Computed values

Calculations on O vacancy with added F near the amorphous HfO2/amorphous InGaZn4O7 interface (0.9 Å into the amorphous InGaZn4O7 from interface 2) with r2SCAN (remark: one site in one model; shallow levels aren't counted) yield an equilibrium charge state over the entire bandgap of amorphous InGaZn4O7 of 1 e.